Compound & Symmetry & Method & First-order pressure coefficient of the electronic gap [meV/GPa] & Theoretical V(dE_g/dV) [eV] & Theoretical logarithmic volume derivative of the minimum direct bandgap [eV] & Bulk modulus [GPa] \\
\hline
Ba$_{2}$HgS$_{5}$ & Pnma & r2SCAN+rVV10 & 0.9 & -0.03 & -0.09 & 35.8 \\
Ba$_{5}$Nb$_{2}$O$_{9}$(O$_{2}$) & C2/c & r2SCAN meta-GGA & 3.5 & -0.28 & -0.28 & 80.3 \\